DFT results

Q: What does linear response in PBEsol give for Ag5AlO2 (P-3m1)?
A: The electron-phonon coupling constant λ is 0.12.